Calculated properties

r2SCAN+rVV10 gives a SrF2(111) [Fm-3m]/RuGa2(001) [Fddd] stack a work of separation of 0.44 J/m², a shortest distance across of 2.54 Å and an interface dipole of -0.90 eV. r2SCAN+rVV10 predicts that a HfZrO4(001) [P-1] [baddeleyite (001)]/Sb2Te3(0001) [R-3m] stack has a work of separation of 0.35 J/m², a shortest distance across of 3.02 Å and an interface dipole of 0.33 eV.